Calculated properties

Bis(acetylacetonato)dioxomolybdenum adsorbed on a full inhibitor layer of aniline (bound by aniline → C6H6N* + ½ H2; 4.5 per nm²) on bare TiN(100) (1.78 nm² cell) was studied in transition-state theory on optB88-vdW//r2SCAN+rVV10 (remark: not checked against measurements; its electronic state is in doubt; with estimated vibrations), where its log10 of the rate constant of molecular desorption in s⁻¹ (150 °C) equals 9.6, its log10 of the rate constant of molecular desorption in s⁻¹ (250 °C) equals 11.4 and its log10 of the rate constant of molecular desorption in s⁻¹ (350 °C) equals 12.5.
Within optB88-vdW//r2SCAN+rVV10, the reaction [C4H10O3Si]H* + RuO4 → [C4H10O3Si]ORuO2(OH)* at a full inhibitor layer of butyltrihydroxysilane (bound by Si(nBu)(OH)3 → SiC4H11O3* + ½ H2; 5.1 per nm²) on bare Ru(0001) slab (1.57 nm² of surface per supercell) (remark: not checked against measurements; the adsorbed precursor is ionized, so this holds only at about one per cell) is found to have an activation barrier (from the adsorbed state) of 1.48 eV.
Within r2SCAN+rVV10, tetrakis(dimethylamido)hafnium adsorbed on a full inhibitor layer of 1,3-diisopropylimidazol-2-ylidene (bound by IiPr → IiPr*; 1.3 per nm²) on bare Cu(111) slab (1.48 nm² of surface per supercell) is found to have a shortest distance from the molecule's H to the surface's Cu of 2.82 Å, a height of the precursor's Hf above the undisturbed layer's top heavy atom of 1.1 Å and a net Bader charge of the adsorbed molecule of -0.05 e.
Tricarbonyl(trimethylenemethane)ruthenium adsorbed on a full inhibitor layer of aniline (bound by aniline → C6H6N* + H*; 2.7 per nm²), less one molecule per cell, on pristine amorphous Al₂O₃ (1.11 nm² of surface per supercell) was studied in r2SCAN+rVV10 (remark: not checked against measurements; one patch of a glass that a learned potential made), where its molecular adsorption energy (negative if bound) equals -0.98 eV.